At the HSE level, TiSi (P4/mmm) shows a DOS within ~0.2 eV of E$_F$ of 0.373 states/eV per atom and a mean Fermi velocity ⟨v$_F$⟩ of 5.745 10⁵ m/s.
According to WC, Ti$_2$NiGa (P4/mmm) has a DOS within ~0.2 eV of E$_F$ of 0.996 states/eV per atom and a mean Fermi velocity ⟨v$_F$⟩ of 2.510 10⁵ m/s.
According to vdW-DF2, Zr$_2$B (R3m) has a DOS within ~0.2 eV of E$_F$ of 0.851 states/eV per atom.
At the WC level, CaAuSi$_3$ (I4mm) (on the lattice of CaCuSi3) shows a DOS within ~0.2 eV of E$_F$ of 0.239 states/eV per atom.
At the TM level, L12 TaRh$_3$ (-2.4% uniaxial strain along [001]) shows a DOS within ~0.2 eV of E$_F$ of 0.506 states/eV per atom, a mean Fermi velocity ⟨v$_F$⟩ of 5.350 10⁵ m/s, a strain energy per atom of 8.947 meV atom⁻¹ and a uniaxial stress (tension positive) of -8.062 GPa.
According to HSE, Mn$_3$Rh (Pm$\bar{3}$m) has a DOS within ~0.2 eV of E$_F$ of 0.655 states/eV per atom and a mean Fermi velocity ⟨v$_F$⟩ of 5.736 10⁵ m/s.
At the GGA-PBEsol level, ordered Ba$_{0.5}$Ca$_{0.5}$PtN (P$\bar{4}$m2) shows a DOS within ~0.2 eV of E$_F$ of 0.287 states/eV per atom, a Hill-averaged shear modulus G$_H$ of 49.90 GPa, a Young's modulus E in the Hill approximation of 130.3 GPa, a C$_{11}$ of 317.4 GPa, a C$_{12}$ of 69.75 GPa and a C$_{13}$ of 52.83 GPa.
According to LAK, LaYAuZn (P4mm) has a DOS within ~0.2 eV of E$_F$ of 0.788 states/eV per atom and a mean Fermi velocity ⟨v$_F$⟩ of 3.295 10⁵ m/s.
According to SCAN, CrB-type NiB has a DOS within ~0.2 eV of E$_F$ of 0.269 states/eV per atom and a mean Fermi velocity ⟨v$_F$⟩ of 5.085 10⁵ m/s.
According to HSE, NbRhCu$_4$ (F$\bar{4}$3m) (remark: doubtful: the average over energy may be far from the value at the Fermi level itself, and can even change the other way) has a DOS within ~0.2 eV of E$_F$ of 0.135 states/eV per atom.
According to r²SCAN, In$_3$O$_2$ (R$\bar{3}$m) has a DOS within ~0.2 eV of E$_F$ of 0.347 states/eV per atom.
According to WC, TaCu$_3$ (P4/mmm) has a DOS within ~0.2 eV of E$_F$ of 0.580 states/eV per atom and a mean Fermi velocity ⟨v$_F$⟩ of 5.185 10⁵ m/s.